DFT results

r2SCAN meta-GGA run on Sm₃CuSiS₇ (P6₃, No. 173) finished: root-mean-square displacement of samarium along the c axis at 298 K = 0.087 Å, rms displacement of Sm perpendicular to c at 298 K = 0.081 Å, root-mean-square displacement of copper along the c axis at 298 K = 0.128 Å, rms displacement of Cu perpendicular to c at 298 K = 0.089 Å, root-mean-square displacement of silicon along the c axis at 298 K = 0.073 Å, rms displacement of Si perpendicular to c at 298 K = 0.082 Å
r2SCAN meta-GGA run on LaBiO₄ (P2₁/c, No. 14) finished: E_above_hull = 0.0 meV per atom, E_coh = 5.10 eV per atom, mass density = 7.64 g/cm³, SOC-corrected formation energy = -2.095 eV per atom